Computed values

[ωB97M-V//ωB97X-D3(BJ)] breakup of the free negative ion LaOCl⁻ into LaO and Cl⁻ fragments (remark: not checked against measurements): dissociation energy at 0 K = 2.29 eV
[DFT (r2SCAN)] amorphous InGaZnO4 quenched at 270 K/ps, O atom (bonded to 1 In, 1 Ga and 1 Zn; 2.73 Å from the defect) at an O vacancy holding one H (charge -1; as H on metal; the missing O was bonded to 1 In, 1 Ga and 2 Zn; nearest metals Zn at 1.8 Å, In at 2.0 Å, Ga at 2.2 Å, Zn at 2.3 Å and In at 3.4 Å) (remark: not checked against measurements; a learned potential made the glass; it may ionize in a larger cell; metals trap two of the electrons, and in HSE06 such forms are almost never as stable as charge +1; includes a lasting rearrangement of the glass; without the cell's charged background, about 0.2 eV higher per unit of positive charge; with the core hole its sign may differ): initial-state O 1s core-level shift (CLS) from the mean O binding energy in the defect-free film = 0.18 eV, O 1s binding energy shift in the initial-state approximation, relative to the same atom without the defect = -0.18 eV
[DFT (r2SCAN)] a-InGaZnO (In:Ga:Zn = 3:2:1), O atom (bonded to 1 In, 2 Ga and 1 Zn; 2.74 Å from the defect) at an O vacancy holding two H (charge 0; as two H on metals; the missing O was bonded to 2 In, 1 Ga and 1 Zn; nearest metals Zn at 1.9 Å, Ga at 2.1 Å, In at 2.5 Å, In at 3.1 Å and In at 3.6 Å) (remark: not checked against measurements; a learned potential made the glass; with the core hole its sign may differ): initial-state O 1s core-level shift (CLS) from the mean O binding energy in the defect-free film = 1.30 eV, O 1s binding energy shift in the initial-state approximation, relative to the same atom without the defect = 0.18 eV
[DFT (r2SCAN)] amorphous In-Zn oxide (In:Zn = 2:1), In atom (with a share of the trapped electrons; neighbours O at 2.03, 2.18, 2.18 and 2.39 Å; nearest metal In at 2.83 Å; 1.65 Å from the defect) at an O vacancy (charge 0; the missing O was bonded to 3 In; nearest metals In at 1.6 Å, In at 2.0 Å, In at 2.3 Å, In at 3.6 Å and In at 3.6 Å) (remark: such values missed their lab check, which had only other elements; a learned potential made the glass; it may ionize in a larger cell): ¹¹⁵In C_Q = -242 MHz, quadrupolar asymmetry parameter η_Q = 0.46
[DFT (r2SCAN)] baddeleyite-type hafnia, Si–vacancy defect pair (Si_Hf–Va_O), charge 0, on the O site with 3 Hf at 2.04 to 2.14 Å (remark: such values missed their lab check): initial-state O 1s core-level binding energy shift relative to the pristine crystal for an atom 2.0 Å from the defect center = 0.47 eV, initial-state O 1s core-level binding energy shift relative to the pristine crystal for an atom 2.1 Å from the defect center = 0.37 eV, initial-state O 1s core-level binding energy shift relative to the pristine crystal for an atom 2.7 Å from the defect center = 0.28 eV, initial-state O 1s ΔBE referenced to the defect-free host (1 atom, distance to defect center 2.8 Å, algebraic minimum over 2 nonequivalent sites at that distance) = -0.73 eV, initial-state chemical shift of the oxygen 1s binding energy, referenced to the perfect lattice, for the atom with the higher value of 2 distinct kinds lying 2.8 Å from the centre of the defect = -0.54 eV, initial-state O 1s ΔBE referenced to the defect-free host (1 atom, distance to defect center 2.9 Å, algebraic minimum over 2 nonequivalent sites at that distance) = 0.11 eV
[transition-state theory on rev-vdW-DF2//r²SCAN+rVV10] β-phase Si3N4(0001) with surface group densities of 6.0 nm⁻² (NH2) and 6.0 nm⁻² (NH), reaction N-H* + MoF6 → N-MoF5* + HF (first ligand exchange), 1.50 nm² cell (remark: r2SCAN+rVV10 missed its lab check on barriers; a lower path may exist): log10[k(300 °C)/s⁻¹], starting from the adsorbed state = 5.2, log10[k(400 °C)/s⁻¹], starting from the adsorbed state = 6.3
[r²SCAN+rVV10] 5-layer stack of H-MoTe2 in AbA BcB AbA BcB AbA stacking, sites lettered from the bottom, anions in capitals: lattice constant (fixed at the monolayer value) = 3.536 Å
[r²SCAN+rVV10] intact Si–Si bond close to the SiO2/Si(001) interface, 0.2 Å into the amorphous SiO2 from interface 2, total charge 0, reaction: Si-Si + HCl → Si-Cl + H-Si (remark: one path at one site in one model; an end point may not be fully relaxed; more than one step, with one saddle converged; not checked against measurements): forward energy barrier = 2.62 eV